Computed values

Ca2AuO2Br (#166), (11-20) slab, 5.7-Å-thick slab by r2SCAN+D4 => surface energy σ 0.9 J/m^2
Hf2CuGe (#11), (010) slab, 7.5-Å-thick slab by r2SCAN+D3(BJ)-ATM => mean density of states in a window of roughly ±0.2 eV centred on EF 0.636 states/eV per atom
V3B4 (#71), (010) slab, 7.5-Å-thick slab by HISS => WF 4.6 eV
mercury selenide (#62), atomically thin sheet, number of layers: 2 by r2SCAN+rVV10 => EA 4.4 eV
Ca5Pd4Ag (#123), (101) slab, 3.4-Å-thick slab by r2SCAN (remark: doubtful) => mean density of states in a window of roughly ±0.2 eV centred on EF 0.511 states/eV per atom
ordered W0.1Mo0.9 (#123), (110) slab, 4.4-Å-thick slab by r2SCAN (remark: doubtful) => mean density of states in a window of roughly ±0.2 eV centred on EF 0.822 states/eV per atom
Ta2MoIr3 (#26) by r2SCAN => theoretical electronic band gap 0.0 eV
Au5AgGa (#123) by r2SCAN+SOC => mean density of states in a window of roughly ±0.4 eV centred on EF 0.288 states/eV per atom
Ti4Mo3, (10-11) slab, ~11 Å thick ({433} of the parent cubic lattice), outermost Ti replaced by Hf by HSE06 => WF 2.9 eV
Sr2AgPdNi4Au4 (#5) by BEEF-vdW (remark: doubtful: it includes the strain energy of another functional's geometry) => heat of formation -0.2 eV atom⁻¹
Nb2VMo (#216) by HSE06 => mean density of states in a window of roughly ±0.4 eV centred on EF 0.940 states/eV per atom
W2Mo (#63), (010) slab, 13.3-Å-thick slab by PET-OMAD-S (machine-learned potential) => surface energy σ 3.3 J/m^2